We ran DFT-r2SCAN on CsRuO4 (space group Pnma) and found that its largest local moment is 0.37 μ_B, its μ_0M_s is 0.00 T and its E(lowest non-FM order) − E(FM) is -2 meV per magnetic atom. When glauberite Na2Ca(SO4)2 is calculated with r2SCAN0, the net magnetic moment μ is 0.00 μB per atom. When Ti9Sn2B4S5 (space group P3m1) is calculated with DFT-PBE, the formation enthalpy is -1.11 eV atom⁻¹. When ordered K0.5Na0.5S (space group P63/mmc) is calculated with DFT-r2SCAN, the average volume per atom is 26.7 Å3/atom. When RbLaEuF6 (space group P-6) is calculated with DFT-r2SCAN, the formation enthalpy is -4.03 eV atom⁻¹. We ran DFT-r2SCAN on scheelite-type EuVO4 and found that its formation enthalpy is -2.97 eV atom⁻¹. When potassium gadolinium tin telluride (KGdSnTe4) (space group P21) is calculated with r2SCAN+rVV10, the crystallographic density Dx is 5.38 g cm⁻³, the signed distance to the hull of all other phases (positive above) is 70 meV atom⁻¹ and the cohesive energy per atom is 3.62 eV atom⁻¹. We ran DFT-r2SCAN on sodium chromium oxide (NaCr2O3) (space group P-3m1) and found that its largest local moment is 2.71 μ_B, its μ_0M_s is 0.00 T and its E(lowest non-FM order) − E(FM) is -84 meV per magnetic atom.